## PdV₄ (No. 69)
PBEsol+DMFT results
largest lasting moment of a d shell in the paramagnet: 0.332 μB
largest instantaneous moment of a d shell: 1.953 μB
mass enhancement of the quasiparticles: 1.329

## AgIn8 (I4/mmm), (101) surface, 8.2 Å film
HSE06 results
computed band gap: 0.00 eV

## CdSeTe₅Zn₅ (No. 156), neutral oxygen in an interstitial position, 48-atom cell, chemical potentials of the pure elements
r2SCAN results
formation energy: -0.32 eV

## AuGa₂Pt₂ (No. 127)
r2SCAN results
density of states within about 0.2 eV of the Fermi level: 0.233 states/eV per atom

## AsCdIMg₃Se₂ (No. 1)
SCAN0 results
computed band gap: 3.28 eV

## Cu₂MgSiTe₄ (No. 31)
HSE06 results
volume: 28.0 Å³/atom

## ZrTiNi2InSb (Fdd2)
HSE06 results
hole mass (harmonic mean over directions): 0.714 m_e
energy of mixing from Ti2Ni2InSb and Zr2Ni2InSb in the I-42d structure: 16.48 meV/atom

## SrAu6Si (R-3m), (10-10) surface, 9.7 Å film
r2SCAN results
work function: 4.23 eV